DFT results

## Rb2CaSnO4(100) surface [I-4]
band alignment in G0W0 (on r²SCAN's bands) results
remark: about 1.1 eV less on a face of like energy; a learned potential puts a cut that couldn't be used 0.06 J/m² lower
ionisation energy by G0W0 at the most stable face: 7.95 eV
electron affinity by G0W0: 2.58 eV

## CsAt(110) surface [Pm-3m]
band alignment in G0W0 (on r²SCAN's bands) results
ionisation energy by G0W0 at the most stable face: 6.60 eV
electron affinity by G0W0 at the most stable face: 1.44 eV

## BiMgSbO6(110) surface [P-421m]
band alignment in G0W0 (on r²SCAN's bands) results
ionisation energy by G0W0 at the most stable face: 9.13 eV
electron affinity by G0W0: 7.09 eV

## orthorhombic LaGaO3(121) surface
band alignment in G0W0 (on r²SCAN's bands) results
remark: about 0.5 eV less on a face of like energy
ionisation energy by G0W0 at the most stable face: 7.94 eV
electron affinity by G0W0 at the most stable face: 2.03 eV